Q: What does HSE06 on r2SCAN geometries give for an In atom (neighbours O at 2.06, 2.16 and 2.18 Å; H at 1.97 Å; nearest metal Zn at 2.80 Å; 1.59 Å from the defect) with the most spin in its sphere at an O vacancy holding one H (charge 0; as H on metal; the missing O was bonded to 2 In and 1 Zn; nearest metals In at 1.6 Å, Zn at 2.4 Å, In at 2.4 Å, Ga at 3.0 Å and In at 3.7 Å) in low-density amorphous structure of InGaZnO4 at 4.75 grams per cubic centimetre (remark: not checked against measurements; a learned potential made the glass; it may ionize in a larger cell; this method's Ga and In couplings were 30 to 70% too small in two measured radicals; the isotropic part lacks core polarization; this form is never the stable one in HSE06)?
A: The Fermi contact term for ¹¹⁵In is 2997 MHz, the principal value of A(¹¹⁵In) with the smallest magnitude is 2912 MHz, the middle eigenvalue of the In-115 hyperfine matrix (ordered by magnitude) is 2919 MHz and the strongest principal hyperfine coupling to the indium-115 nucleus is 3161 MHz.